With r²SCAN+rVV10, we obtain for a (10-12)-oriented surface of cadmium telluride (CdTe) in P6<sub>4</sub>22, hexagonal (terminated by CdTe over CdTe and CdTe, from the bulk band edges) an electron affinity of 4.87 eV. In experiments on CdTe (zinc blende, F-43m), the electron affinity is 4.28 eV (300 K). With HSE06, we obtain for the (11-20) surface of HgO in P3221 (ending in O over 2 Hg, from the bulk band edges) an electron affinity of 5.08 eV. With HSE06, we obtain for a (112)-oriented surface of BiSrS<sub>2</sub>F in P4/nmm, tetragonal (terminated by S (out of SrS) over Bi, half a plane of F, S, Sr (out of SrS) and SrS, from the bulk band edges) an electron affinity of 4.18 eV. With HSE06, we obtain for a (101)-oriented surface of anti-Ruddlesden–Popper Ca<sub>4</sub>As<sub>2</sub>O in I4/mmm, tetragonal (terminated by CaO over Ca, from the bulk band edges) an electron affinity of 0.78 eV. With r²SCAN+U, we obtain for the (001) surface of Ca2NiWO6 in P21/c (ending in 2 O over NiW, from the bulk band edges) an electron affinity of 3.22 eV. Calculations on a (100)-oriented surface of rubidium metavanadate (RbVO<sub>3</sub>) in Pbcm, orthorhombic (terminated by Rb over O, from the bulk band edges) with r2SCAN yield an electron affinity of 1.92 eV. With HSE06, we obtain for a (100)-oriented surface of NH<sub>4</sub>SnSO<sub>4</sub>F in P2<sub>1</sub>/c, monoclinic (terminated by F (out of HSF) over Sn, H, O, NHO<sub>2</sub>, HS (out of HSF) and H, from the bulk band edges) an electron affinity of 1.40 eV. Calculations on a (001)-oriented surface of orthorhombic perovskite strontium plumbate (terminated by 2 O over O, from the bulk band edges) with r2SCAN yield an electron affinity of 5.15 eV. Calculations on a (010)-oriented surface of MgCaB<sub>14</sub> in Imma, orthorhombic (terminated by B over B and 3 B, from the bulk band edges) with HSE06 yield an electron affinity of 3.31 eV. Calculations on a (100)-oriented surface of olivine-type Ca<sub>2</sub>SiSe<sub>4</sub> (terminated by Ca over 2 Se, from the bulk band edges) with r²SCAN+rVV10 yield an electron affinity of 0.63 eV. Calculations on a (111)-oriented surface of magnesium scandium selenide spinel (terminated by half a plane of Sc over Mg, from the bulk band edges) with r2SCAN yield an electron affinity of 3.90 eV. Calculations on a (001)-oriented surface of SrP<sub>2</sub> in P2<sub>1</sub>/c, monoclinic (terminated by half a plane of Sr over P, from the bulk band edges) with r2SCAN yield an electron affinity of 2.68 eV. Calculations on a (001)-oriented surface of MoCu<sub>2</sub>O<sub>4</sub> in Fddd, orthorhombic (terminated by Cu over 2 O, from the bulk band edges) with r2SCAN yield an electron affinity of 3.80 eV. With HSE06, we obtain for a (102)-oriented surface of Zn<sub>2</sub>CdMgS<sub>4</sub> in I-42m, tetragonal (terminated by Zn2CdMgS4 over Zn2CdMgS4, from the bulk band edges) an electron affinity of 3.63 eV. Calculations on the (100) surface of LiZnPO4·H2O in Pna21 (ending in H (out of H2O) over OH (out of H2O), O, Zn and PO, from the bulk band edges) with r2SCAN yield an electron affinity of 2.43 eV. Calculations on a (001)-oriented surface of Sn<sub>2</sub>CdBeAs<sub>4</sub> in I-4, tetragonal (terminated by half a plane of CdSn over 2 As, from the bulk band edges) with r²SCAN+rVV10 yield an electron affinity of 3.86 eV. Calculations on a (100)-oriented surface of Ca<sub>4</sub>GeN<sub>4</sub> in P2<sub>1</sub>/c, monoclinic (terminated by Ca over N, from the bulk band edges) with HSE06 yield an electron affinity of 0.86 eV. With HSE06, we obtain for a (010)-oriented surface of In<sub>2</sub>Ba<sub>7</sub>Se<sub>6</sub>F<sub>8</sub> in C2/m, monoclinic (terminated by In2Ba7Se6F8 over In2Ba7Se6F8, from the bulk band edges) an electron affinity of 2.54 eV. With HSE06, we obtain for the (10-10) surface of 2H-AgCoO2 in P63/mmc (ending in AgO2 over 2 Co, from the bulk band edges) an electron affinity of 3.75 eV. With HSE06, we obtain for a (11-3)-oriented surface of ZnCdTe<sub>2</sub> in Cm, monoclinic (terminated by ZnCdTe2 over ZnCdTe2, from the bulk band edges) an electron affinity of 3.82 eV. With r²SCAN+rVV10, we obtain for a (001)-oriented surface of Zn<sub>2</sub>CdMg<sub>2</sub>Te<sub>5</sub> in I-4m2, tetragonal (terminated by half a plane of Zn over Te and Cd, from the bulk band edges) an electron affinity of 3.58 eV. Calculations on a (10-10)-oriented surface of Rb<sub>3</sub>ErP<sub>2</sub>O<sub>8</sub> in P-3m1, trigonal (terminated by Rb (out of RbPO) over O, PO (out of RbPO) and 2 O, from the bulk band edges) with r2SCAN (remark: 4f levels left out) yield an electron affinity of -0.66 eV. With r²SCAN+rVV10, we obtain for a (110)-oriented surface of In<sub>3</sub>AsSe<sub>2</sub>S in Pmn2<sub>1</sub>, orthorhombic (terminated by S over InSe, from the bulk band edges) an electron affinity of 5.17 eV. Calculations on a (010)-oriented surface of olivine-type calcium thiosilicate (terminated by half a plane of Ca over S, from the bulk band edges) with HSE06 yield an electron affinity of 1.51 eV. Calculations on the (100) surface of BaCu2Si2O7 in Pnma (ending in O over half a plane of Ba2Si4, 2 O and 2 O, from the bulk band edges) with HSE06 yield an electron affinity of 2.64 eV. Calculations on a (103)-oriented surface of PtBa<sub>3</sub>S<sub>2</sub> in Immm, orthorhombic (terminated by PtBa3S2 over PtBa3S2, from the bulk band edges) with r²SCAN+rVV10 yield an electron affinity of 2.13 eV. With r2SCAN, we obtain for the (10-11) surface of BaAg2S2 in P-3m1 (ending in Ag over S, from the bulk band edges) an electron affinity of 2.97 eV. Calculations on a (11-2)-oriented surface of Ca<sub>2</sub>TeO<sub>5</sub> in C2/c, monoclinic (terminated by O over 2 O, from the bulk band edges) with r2SCAN yield an electron affinity of 3.81 eV. With r2SCAN, we obtain for a (100)-oriented surface of ZrBa<sub>2</sub>F<sub>8</sub> in Pnma, orthorhombic (terminated by Ba over 2 F, from the bulk band edges) an electron affinity of 0.90 eV. Calculations on a (001)-oriented surface of W<sub>2</sub>CuBiO<sub>8</sub> in P-1, triclinic (terminated by half a plane of Bi over O, from the bulk band edges) with r2SCAN yield an electron affinity of 3.22 eV. With HSE06, we obtain for a (110)-oriented surface of half-Heusler RuTaSb (terminated by RuTaSb over RuTaSb, from the bulk band edges) an electron affinity of 3.34 eV. Calculations on a (101)-oriented surface of IrCuSiS<sub>4</sub> in Imma, orthorhombic (terminated by Cu over 3 S, from the bulk band edges) with r2SCAN yield an electron affinity of 4.80 eV.